Calculated properties

Ba2TiMoO6 in I4/mmm, no. 139, S atom occupying an O lattice site, 1 in 18; r2SCAN+rVV10 (remark: doubtful: it includes the strain energy of another functional's geometry); substitution energy E_sub: 4.25 eV
Ga3Bi in P4mm, Sb substituting for Bi, 1 in 8; PBEsol; substitution energy E_sub: -0.06 eV
Bi2Si3O9 in P63/m, Hg substituting for Bi, 1 in 4; r2SCAN; substitution energy E_sub: 4.91 eV
fergusonite yttrium orthoniobate, Ru atom occupying a Nb lattice site, 1 in 4; PBEsol; substitution energy E_sub: 7.59 eV
orthorhombic gadolinium orthochromite, Cl atom occupying an O lattice site (4-fold site), 1 in 24; PBEsol (remark: not the ground state); substitution energy E_sub: 4.55 eV
SrSi2-type barium silicide, Ga atom occupying a Si lattice site, 1 in 16; HSE06 (remark: doubtful); substitution energy E_sub: 0.04 eV
LaInAl in P31m, no. 157, Sn atom occupying an In lattice site, 1 in 9; r2SCAN+SOC (remark: doubtful: it includes the strain energy of another functional's geometry); substitution energy E_sub: -0.12 eV
SbSe in P-3m1, no. 164, Cl atom occupying a Se lattice site (site 3 of 3), 1 in 24; HSE06+D3(BJ) (remark: doubtful: it includes the strain energy of another functional's geometry); substitution energy E_sub: 0.34 eV
wurtzite gallium(III) phosphide in P63mc, no. 186, Br atom occupying a P lattice site, 1 in 18; HSE06 (remark: doubtful: it includes the strain energy of another functional's geometry); substitution energy E_sub: 2.95 eV
ordered In0.125Ga0.875N in Pm, no. 6, C atom occupying a N lattice site (site 7 of 8), 1 in 16; PBEsol+D3(BJ) (remark: doubtful: it includes the strain energy of another functional's geometry); substitution energy E_sub: 3.99 eV
Hf5Ge3 in P63/mcm, no. 193, La atom occupying a Hf lattice site (8-fold site), 1 in 20; r2SCAN (remark: doubtful); substitution energy E_sub: 2.23 eV
Ge5Si11 in Cm, P substituting for Si (site 11 of 11), 1 in 22; HSE06; substitution energy E_sub: 0.53 eV
2H-ScCuO2 in P63/mmc, no. 194, Ir atom occupying a Cu lattice site, 1 in 8; HSE06; substitution energy E_sub: 2.69 eV
MgAu6Ag in P-6m2, no. 187, Li atom occupying an Au lattice site (site 2 of 2), 1 in 18; MS2 (remark: doubtful: it includes the strain energy of another functional's geometry); substitution energy E_sub: -0.84 eV
B1 aluminium nitride, Mo atom occupying an Al lattice site, 1 in 27; LDA (remark: doubtful: it includes the strain energy of another functional's geometry); substitution energy E_sub: 4.75 eV
K5LiSb2 in R-3m, Zn substituting for Li, 1 in 4; SevenNet-0 (machine-learned potential); substitution energy E_sub: 0.00 eV